DFT results

Na₂AgAcCl₆ (R3) by r2SCAN+rVV10 -> ΔHf -2.1 eV per atom
Sr₂CaPbBr₈ (P2/m) by r2SCAN+rVV10 -> ΔHf -2.0 eV per atom
Mg₂AuGa₈ (P4/mmm) by r2SCAN -> ΔHf 0.0 eV per atom
Ti₄Cr₂Si₅ (Ibam) by r2SCAN -> ΔHf -0.6 eV per atom